Simulation summary

crystal & symmetry & system & experiment & theory & remark & result \\
\hline
Sr2SnO4 & Cmce & Hf substituting for Sn, 1 in 4 & - & HSE06 & - & lattice constant a 5.721 Å; lattice constant b 12.52 Å; lattice constant c 5.823 Å; mean distance from the doped site to its 6 nearest neighbours 2.067 Å; change in volume per atom 0.582 % \\
PdAg2GaF6 & P-1 & neutral Pd-on-Ag antisite, 30-atom cell & - & PBEsol & doubtful: the average over energy may be far from the value at the Fermi level itself, and can even change the other way & density of states within about 0.4 eV of the Fermi level 0.447 states/eV per atom \\
tetragonal Nb$_{2}$ScSi$_{2}$ & P4/mbm & (100) facet, thickness t = 10.3 Å & - & r2SCAN & - & surface energy 2.67 J/m2 \\
hexagonal close-packed aluminum & - & (10$\bar{1}$1) facet, thickness t = 6.5 Å & Al (fcc, Fm-3m): mean surface energy 1.169 J/m² (polycrystal, ultrasonic measurement) & PBEsol & - & surface energy 0.97 J/m2 \\
cubic AlZnAgSc & F$\bar{4}$3m & (110) facet, thickness t = 4.5 Å & - & LDA & - & work function 4.36 eV \\
tetragonal CuAu$_{3}$ & I4/mmm & (100) facet, thickness t = 9.9 Å & - & r²SCAN+SOC & - & work function 4.94 eV \\
hexagonal Zn$_{3}$PtY$_{3}$Si$_{2}$ & P$\bar{6}$2m & - & - & LDA & - & calculated band gap 0.00 eV \\
chalcopyrite silver indium diselenide & - & platinum substitutional on indium, 1 in every 8 substituted & - & MACE-MPA-0 (machine-learned potential) & - & substitution energy 1.87 eV \\
tetragonal GaPSe$_{4}$ & P$\bar{4}$2c & - & - & HSE06+D3 & - & lattice constant a 6.091 Å; lattice constant c 9.231 Å \\
tetragonal Au$_{4}$Ta & I4/mmm & - & - & LDA & - & volume 16.6 Å³/atom \\
rhombohedral AlCu$_{5}$Co & R3m & (11$\bar{2}$0) facet, thickness t = 6.4 Å & - & PBEsol & - & surface energy 1.73 J/m2 \\
trigonal Re$_{2}$VO$_{8}$ & P$\bar{3}$m1 & - & - & r²SCAN+rVV10 & - & density 5.570 g/cm³; mean distance to the nearest neighbour 1.768 Å; lattice constant a 5.729 Å; lattice constant c 5.783 Å; mean distance from Re to its 4 nearest neighbours 1.748 Å \\